## W3Te4(0001) surface in R-3, d_slab = 7.8 Å
HSE12+SOC results
remark: doubtful: it includes the strain energy of another functional's geometry
surface energy γ: 0.7 J m-2

## Al2Zr6P(10-10) surface in P-62m, d_slab = 6.5 Å
MS-B86bl results
remark: doubtful: it includes the strain energy of another functional's geometry
surface energy γ: 1.9 J m-2

## ZnCuHf4(101) surface in P4/mcc, d_slab = 3.9 Å
BEEF-vdW results
remark: doubtful: it includes the strain energy of another functional's geometry
surface energy γ: 1.8 J m-2

## RaN2(010) surface in C2/c, d_slab = 6.7 Å
rMS-RPBEl results
remark: doubtful: it includes the strain energy of another functional's geometry
surface energy γ: 0.4 J m-2

## RuTaSi(010) surface in P21/m, d_slab = 7.4 Å
GGA-PBEsol results
surface energy γ: 3.0 J m-2

## VMnRuZn in F-43m, (110) surface, 4.2 Å film
GGA-PBEsol results
remark: doubtful
surface energy γ: 2.2 J m-2

## In2AgAuNi(11-20) surface in P3m1, d_slab = 8.8 Å
GGA-PBEsol results
surface energy γ: 1.0 J m-2

## ZnNiTi4(101) surface in P4/mmm, d_slab = 11.4 Å
HISS results
remark: doubtful: it includes the strain energy of another functional's geometry
surface energy γ: 2.4 J m-2

## Mg2CdS3 in Fdd2, (010) surface, 18.1 Å film
r2SCAN+SOC results
remark: doubtful: it includes the strain energy of another functional's geometry
surface energy γ: 0.6 J m-2

## Ga2Co2Sr(100) surface in I4/mmm, d_slab = 8.3 Å
GGA-PBEsol results
surface energy γ: 1.4 J m-2

## bct Sn(101) surface in I4/mmm, d_slab = 15.4 Å
WC results
remark: doubtful: it includes the strain energy of another functional's geometry
surface energy γ: 0.5 J m-2
experimental value: Sn (I41/amd): mean surface energy 0.68 J/m² (at the melting point)

## AlNi2Mg(110) surface in P4/mmm, d_slab = 8.1 Å
mBEEF results
remark: doubtful: it includes the strain energy of another functional's geometry
surface energy γ: 1.6 J m-2

## In2Pd(111) surface in Fm-3m, d_slab = 11.0 Å
DFT-LDA results
remark: doubtful: it includes the strain energy of another functional's geometry
surface energy γ: 0.9 J m-2

## AgPS in Pnma, (100) surface, 5.9 Å film
HISS results
remark: doubtful: it includes the strain energy of another functional's geometry
surface energy γ: 0.2 J m-2

## InCu5Au6(001) surface in P2/m, d_slab = 13.3 Å
HSE results
remark: doubtful: it includes the strain energy of another functional's geometry
surface energy γ: 1.1 J m-2

## W4Nb5(100) surface in I4/mmm, d_slab = 9.7 Å
HSE results
remark: doubtful: it includes the strain energy of another functional's geometry
surface energy γ: 3.9 J m-2